{"formula": "the aqueous cleavage of the Si-N bond of Si(NH2)2F-NH2 (a cluster model of silicon nitride) by HF", "case": "3 further explicit waters, etchant at 1 mol/L, an alternative to the lowest path found, associative path", "xc": "r²SCAN-D4/SMD//B3LYP-D4", "remark": "this method missed its lab check; ωB97M-V's Si-N barriers are far below those from measured etch rates", "Gibbs free energy of activation ΔG‡ at 25 °C for the greatest climb from the reactants or any previously reached minimum [kJ mol⁻¹]": 45.7}
{"formula": "the gas-phase dissociation Hf(NMe2)(OH) → Hf(OH) + NMe2", "xc": "B2GP-PLYP-D3(BJ)//ωB97X-D3(BJ)", "remark": "not checked against measurements", "0 K bond dissociation energy [eV]": 4.04}